First-principles data

Calculations on AgTaO3 in R3c (on the r2SCAN structure) with DD-RSH-CAM with spin-orbit coupling yield a calculated electronic band gap of 4.25 eV.
With BEEF-vdW, we obtain for Magnéli phase Ti₄O₇ a spin magnetic moment of Ti of 0.38 μB.